Calculated properties

clean Al(111), C atom (bonded to 3 F and C; one of 2 alike) of intact adsorbed hexafluoroacetylacetone (enol), coverage 0.91 per nm²; r2SCAN+rVV10; shortest bond length C-F 1.34 Å; longest bond length C-F 1.36 Å; bond length C-C 1.51 Å; height above the adsorbate-free surface's top heavy atom 3.9 Å
Zn2SiO4 glass, reaction Zn-O + HF → Zn-F + H-O of one molecule with one Zn-O bond, at one 2.05 Å bond picked as typical, with the attacked Zn bonded to 4 O, and the leaving O to 1 Si and 2 Zn at angles of 104° and 116° to the bond, before the molecule comes; r2SCAN+rVV10 (remark: a learned potential made the glass); Bader charge of the attacked Zn 1.36 e; Bader charge of the leaving O -1.49 e
reaction Ir(MeCp)(cod)* → Ir(MeCp)* + cod* on Ir(211) precovered with 1.1 (MeCp) per nm², 1.82 nm² cell, cod: 1,5-cyclooctadiene; harmonic transition-state theory on optB88-vdW//rev-vdW-DF2 (remark: the same calculation in rev-vdW-DF2 missed its lab check on clean surfaces' barriers; DFT didn't follow the whole path; may be too fast, as any rise to the separated fragments isn't counted); log10 of the reaction probability per collision from the gas (300 °C, if the layer doesn't block it) 0.0
cubic rhodium metal (Rh) (space group No. 225), cleavage along a (111) plane doped with Au at Rh sites, 4.0 Au per nm² or 1 per 4 primitive cells of the plane, neutral cell, cut between atomic planes 2.19 Å apart; r2SCAN+rVV10 on r2SCAN geometries (remark: not checked against measurements; r2SCAN probably overstates the clean faces' magnetism); relaxed work of separation (both faces together) 4.62 J/m²
hexagonal lanthana, Vac_O–Si_La pair, charge +2, spin 1/2, on the O site with 6 La at a mean 2.73 Å, about Cs symmetry, nucleus: La with 6 O at 2.32 to 2.70 Å, 4.14 Å from the atom with the most spin, mean of 2 alike; DD-PBE0 on HSE06 geometries (remark: the isotropic part lacks core polarization); isotropic ¹³⁹La hyperfine coupling a 109 MHz; axial ¹³⁹La hyperfine coupling b (A∥ = a + 2b) 15.9 MHz
amorphous Ga-Zn oxide (Ga:Zn = 1:1), Ga atom (with a share of the trapped electrons; neighbours O at 1.87, 1.91 and 1.93 Å; nearest metal Ga at 2.49 Å; 2.54 Å from the defect) at interstitial H (charge -1; as a hydroxyl; nearest metals Ga at 2.5 Å, Zn at 2.6 Å, Zn at 2.8 Å, Zn at 2.8 Å and Ga at 3.1 Å); DFT (r2SCAN) (remark: not checked against measurements; a learned potential made the glass; metals trap two of the electrons; includes a lasting rearrangement of the glass; without the cell's charged background, about 0.2 eV higher per unit of positive charge; with the core hole its sign may differ); initial-state Ga 1s binding-energy shift (relative to its element's mean in the defect-free film) -0.06 eV; initial-state Ga 1s binding-energy shift (relative to the same atom without the defect) 0.35 eV
Ga2O3 in the amorphous phase, O atom (bonded to 3 Ga; 3.75 Å from the defect) at an O vacancy with one H 3.0 Å away (charge -1; as H on metal; the missing O was bonded to 3 Ga; the metals nearest to the vacant site are Ga at 1.5 Å, Ga at 1.8 Å, Ga at 2.3 Å, Ga at 3.2 Å and Ga at 3.5 Å); DFT (r2SCAN) (remark: not checked against measurements; a learned potential made the glass; metals trap two of the electrons; without the cell's charged background, about 0.2 eV higher per unit of positive charge; with the core hole its sign may differ); initial-state O 1s binding-energy shift (relative to its element's mean in the defect-free film) -0.19 eV; initial-state O 1s binding-energy shift (relative to the same atom without the defect) 0.11 eV
reaction Ni(cyclo[C(CHCH3)CHCHCHCH])* → Ni* + cyclo[C(CHCH3)CHCHCHCH]* on Ni-terminated δ-Ni2Si(100) (axes b < a < c) precovered with 15.3 Si per nm², 1.05 nm² cell; harmonic transition-state theory on RPBE//rev-vdW-DF2 (remark: the saddle has no imaginary mode on a rigid slab; DFT didn't follow the whole path; the saddle is mainly another motion than the bond's breaking); log10 of the forward rate constant in s⁻¹ (200 °C) 2.9; log10 of the forward rate constant in s⁻¹ (300 °C) 4.6; log10 of the forward rate constant in s⁻¹ (400 °C) 5.8; log10 of the backward rate constant in s⁻¹ (300 °C, per site at unit coverages) 4.2
an N vacancy with added 2 H near the interface of Si3N4 on the polar faces of GaN, 1.4 Å into the GaN from interface 1, the Ga face, (0001), of GaN against Si3N4; HISS (remark: one site in one model; its depth differs with its charge; the same calculation in HSE06 missed its lab check); transition level above valence band of GaN (+1/-1) 3.92 eV
clean wurtzite ZnO(10-10) slab, ordered monolayer of the amine C12H27N (R-NH2 → RNH2*, R = dodecyl), 2.98 molecules per nm², 1 per cell; optB88-vdW on rev-vdW-DF2 geometries (remark: this kind of calculation missed its lab check; such changes were mostly too negative); change in work function on coating (the step in the vacuum level, with no band bending) -2.05 eV
beta-silicon nitride, Si_N–Mg_Si pair, on the N site with 3 Si neighbours at a mean 1.74 Å, net spin 1 μB at charge -2 and 0 μB at charge -3; HISS (remark: the pair isn't bound at some charges; such barriers missed their lab check, and real ones can be far lower); classical capture barrier from the configuration-coordinate curves (electron capture at charge -2) 0.12 eV; Marcus capture barrier (electron capture at charge -2) 0.05 eV
aqueous acid attack by H3O⁺ on cluster-modeled SnO2 (SnF3-OSn(OH)3) with hydrolytic Sn-O bond rupture, 3 further explicit waters, etchant at 1 mol/L, hydrolysis; LC-ωPBE-D3(BJ)/SMD//B3LYP-D4 (remark: this method missed its lab check; the change with temperature is unreliable; the metal has fewer neighbors than in many solids, so may react far more easily than its film; the metal may hold too few waters; ωB97M-V's barriers on metals are below measured ones; forms with a further bridge, which can be much lower, were left out); log10 of the Eyring rate per bond in s⁻¹ (80 °C, 1 mol/L of etchant) 3.1; log10 of the Eyring rate per bond in s⁻¹ (160 °C, 1 mol/L of etchant) 4.9
amorphous In-Ga-Zn oxide (In:Ga:Zn = 10:1:1), In atom (bonded to 6 O; 3.88 Å from the defect) at an O vacancy holding two H (charge +2; as one H on metal and a hydroxyl; the missing O was bonded to 2 Ga and 1 Zn; nearest metals Ga at 1.8 Å, Zn at 1.9 Å, Ga at 2.8 Å, Ga at 3.2 Å and In at 3.5 Å); DFT (r2SCAN) (remark: such values missed their lab check, which had only other elements; a learned potential made the glass); quadrupole coupling C_Q of ¹¹⁵In -156 MHz; field-gradient asymmetry η 0.75
the reaction Al(N(CH3)2)(Me-amd)* → Al(N(CH3)2)* + Me-amd* on Al/Ru-terminated RuAl(110), Me-amd: N,N'-dimethylacetamidinate; rev-vdW-DF2 (remark: this method puts whole depositions too far uphill); reaction energy (each species adsorbed separately) 0.34 eV
initially bare tetragonal SrTiO3(001), TiO2-ended, after adsorbing 9.9 HF per nm², reaction HF(g) → HF(surface, split or whole), 1.21 nm² cell; HSE06//r2SCAN+rVV10 (remark: not checked against measurements; a rebuilt layer, which a real surface needn't reach); mean reaction energy (from zero up to this coverage) -1.49 eV; mean reaction energy (from 7.4 per nm² up to this coverage) -1.05 eV
adsorbate-free rutile-type GeO2(110), ordered monolayer of the carboxylic acid C11H5F17O2 (R-COOH → RCOO* + H*, R = 1H,1H,2H,2H-perfluorodecyl, H* on a surface anion), 3.74 molecules per nm², 2 per cell; BEEF-vdW on rev-vdW-DF2 geometries (remark: not checked against measurements; sensitive to the slab's thickness); reaction energy per molecule (from the uncoated surface and the gas, negative if favourable) -2.09 eV
Ta2O5 glass, one Ne atom, at one cell's bottleneck, in a ring of 5 Ta and 5 O atoms, centred 1.79 Å from the nearest atom of the undisturbed glass, closest contact Ne to O 2.19 Å; PBE0-D3(BJ) on r2SCAN+rVV10 geometries (remark: not checked against measurements; a learned potential made the glass); barrier to permeation (highest point of the easiest path through the glass, relative to the free gas) 2.18 eV; barrier to diffusion (highest point of the easiest path through the glass, relative to the lowest site) 2.03 eV
amorphous InZnO_x (In/Zn = 2/1), O atom (bonded to 3 In at 2.07 to 2.11 Å), defect-free, quenched sample 4; LAK on r2SCAN geometries (remark: such values missed their lab check; a learned potential made the glass); quadrupole coupling C_Q of ¹⁷O 4.75 MHz
gaseous TeH(NiPr2), name: (diisopropylamido)hydridotellurium; r2SCAN-D4//ωB97X-D3(BJ) (remark: not checked against measurements); vertical ionization energy 7.77 eV; adiabatic electron affinity (the anion is in loosely held pieces) 1.03 eV; anion vertical detachment energy (the anion is in loosely held pieces) 2.27 eV
4H-silicon carbide, O_i–Ti_Si pair, 4H polytype, charge +1, spin 1/2, on the quasi-cubic site of Si, about Cs symmetry, nucleus: C with 1 O at 1.37 Å, 2 Si at 1.84 Å and 1 Ti at 2.35 Å, with the most spin; hybrid DFT (HSE06); isotropic ¹³C hyperfine coupling a 61.0 MHz; axial ¹³C hyperfine coupling b (A∥ = a + 2b) 54.8 MHz; net spin on the atom (in its Voronoi cell) 0.553 electrons; net s spin on the atom (in its PAW sphere) 0.018 electrons; net p spin on the atom (in its PAW sphere) 0.293 electrons
InMe3 adsorbed on TiN(111), with a full layer of F in the places of the next N, coverage 1.08 per nm², intact; r2SCAN+rVV10 (remark: an idealized termination); net Bader charge on the adsorbate 0.03 e; work function change on adsorption 0.20 eV
V_Ga near the interface of an Al2O3 layer on the As-terminated In0.5Ga0.5As(001) surface, 8.3 Å into the In0.5Ga0.5As from interface 1, the upper As-terminated (001) face of In0.5Ga0.5As against Al2O3, at a site bonded to 4 As, Fermi level at the VBM of In0.5Ga0.5As, against α-Ga; DFT (r2SCAN) (remark: one site in one model; the defect moves or rebonds away from this site; not checked against measurements); formation energy (charge 0) 3.33 eV
Ta2C (space group P-3m1), dissolved Zr, rich limits set by the pure elements or spontaneous vacancies, ignoring other compounds; optB86b-vdW on r2SCAN geometries (remark: the same calculation in r2SCAN missed its lab check); equilibrium activation energy of diffusion by Ta vacancies, from its most stable site (Ta-rich) 8.61 eV; equilibrium activation energy of diffusion by Ta vacancies, from its most stable site (C-rich) 7.61 eV
CH* + OH* formation from CHOH* on the (210) plane of HfSi with a terminating Si layer (unit cell edges b < c < a); RPBE//rev-vdW-DF2 (remark: not checked against measurements); reaction energy (each species adsorbed separately) -1.47 eV
clean Si(001)-2×1, band of the umbrella of SiH3 bonded to C (mixed with the antisymmetric deformation of SiH3 bonded to C; one mode per cell) at the reacting site after the step SiH4(g) → SiH3* + H* (at the two atoms of one dimer (bare Si and bare C)), 2.4 nm² cell; r2SCAN+rVV10 (remark: not checked against measurements; the structure has an imaginary mode, so may not be a minimum; the product may have lower forms); infrared intensity (per cell, field normal to the surface) 25 km/mol
individual Ag atom on an uncovered TaC(100) substrate; r2SCAN+rVV10 (remark: this method missed its lab check on metal adatoms); adsorption energy from the free atom (negative if bound) -1.809 eV
trivalent Ge center back-bonded to two Ge atoms and one O atom near the Ge(001)/HfO2 interface, 0.4 Å into the Ge from interface 2, the lower (001) face of Ge against HfO2, total charge 0, reaction: Ge-H → H in one of that atom's back bonds; DFT (r2SCAN) (remark: one path at one site in one model; not checked against measurements); forward barrier 1.42 eV; reverse barrier 0.55 eV; reaction energy (final less initial state) 0.87 eV
Pca2₁ Hf0.5Zr0.5O2 with Al on 9.38% and V on 9.38% of the cation sites, stress-free, one quasi-random Hf13Zr13Al3V3O64 cell, single domain, axis 1 the long one and 3 along the polarization as counted from fluorite; DFT (LDA) (remark: not checked against measurements; functionals disagree widely); piezoelectric constant e33 -1.66 C/m²
tetragonal InAlP2 (space group No. 115), Ag_In; DFT (r2SCAN); Bader charge of the Ag atom (defect charge 0) 0.20 e; Bader charge of the Ag atom (defect charge -2) 0.13 e
Ag at the Ru(0001)/O-terminated α-quartz SiO2(0001) coincidence interface, one solute atom per 0.82 nm², matched at 13:4 surface cells, rotated by 13.9°, SiO2 strained by -0.9% and -0.9%; DFT (r2SCAN) (remark: not checked against measurements; an idealized interface, with no sites tried inside the SiO2); segregation energy from a substitutional site in bulk Ru (negative if bound) (most stable site) -1.61 eV
monoclinic zirconium dioxide, Nb_Zr, charge -1, spin 1, about C1 symmetry, nucleus: Zr with 7 O at 2.07 to 2.26 Å, 3.43 Å from the atom with the most spin; hybrid DFT (HSE06) (remark: hardly checked against measurements for such a metal; the isotropic part lacks core polarization); axial ⁹¹Zr hyperfine coupling b (A∥ = a + 2b) 0.21 MHz
α-cristobalite SiO2(101) slab bearing 4.9 single silanols (≡Si-OH) per square nanometer of surface, band of the Zr-O stretch of OH bonded to Zr (one mode per cell) at the reacting site after the step Zr-O-H* + Hf(NMe2)4 → Zr-O-Hf(NMe2)3* + HNMe2 (earlier: ZrCl4 binds at O-H and loses Cl as HCl, then H2O replaces the grafted group's Cl with OH, releasing HCl (three times)), 1.6 nm² cell; rev-vdW-DF2 (remark: such values missed their lab check in r2SCAN+rVV10; the product may have lower forms; less sure, as it couples to atoms that were held); harmonic wavenumber 610 cm-1